First-principles data

PBEsol gives ordered KI0.75Cl0.25 (space group #221) (remark: doubtful: the cell and its end members may not have kept one structure) a mixing energy relative to KCl and KI in the Fm-3m structure of 33.56 meV/atom.